Calculated properties

With PBEsol, we obtain for Co10CuRu in Cm an average distance from the Ru site to its 12 nearest neighbors of 2.491 angstrom. With r2SCAN, we obtain for the Ru-Ag-Cu compound Ru3AgCu4 in Cm an average distance from the Ru site to its 12 nearest neighbors of 2.649 angstrom. Calculations on the Co-Ru compound Co6Ru in C2/m with r2SCAN yield an average distance from the Ru site to its 12 nearest neighbors of 2.563 angstrom. Calculations on the Fe-Ru-Co compound FeRuCo16 in C2/m with r2SCAN yield an average distance from the Ru site to its 12 nearest neighbors of 2.544 angstrom. Calculations on the Ru-Co-Pt-Ni compound RuCo2Pt5Ni2 in P2/m with PBEsol yield an average distance from the Ru site to its 12 nearest neighbors of 2.669 angstrom. With r2SCAN, we obtain for the Ru-Cu compound RuCu11 in C2/m an average distance from the Ru site to its 12 nearest neighbors of 2.564 angstrom. Calculations on the Ru-Co-Pt-Ni compound RuCo2Pt4Ni in P2/m with PBEsol yield an average distance from the Ru site to its 12 nearest neighbors of 2.667 angstrom. Calculations on the Fe-Ru compound Fe3Ru5 in P2/m with PBEsol yield an average distance from the Ru site to its 12 nearest neighbors of 2.598 angstrom.